First-principles data

r2SCAN gives GaRuSbO6 (P42nm) (at 600 K) an a-axis lattice thermal conductivity of 12 W m⁻¹ K⁻¹, a b-axis lattice thermal conductivity of 12 W m⁻¹ K⁻¹ and a lattice thermal conductivity κ_l in the c direction of 15 W m⁻¹ K⁻¹. r2SCAN gives CuMgAs2O7 (No. 14) (T/K = 300) a lattice thermal conductivity κ_L of 2.4 W m⁻¹ K⁻¹, a κ_L (isotopically pure) of 2.4 W m⁻¹ K⁻¹, a lattice thermal conductivity κ_L for 100 nm grains of 2.0 W m⁻¹ K⁻¹, a phonon thermal diffusivity D_ph of 0.96 mm²/s, a constant-volume heat capacity of 2.51 MJ/(m³ K) and a heat-capacity-weighted mean anharmonic linewidth relative to frequency (%) of 3.7.